DFT results

Task: estimate the r2SCAN+rVV10 result for a single Cu adatom at a close-packed step on Cu(100) with Sn in every other edge site (remark: the adatom is metastable, as it's lower once it enters or rearranges the surface; the added element's arrangement is assumed).
Answer: adatom energy at the step bottom relative to the terrace -0.420 eV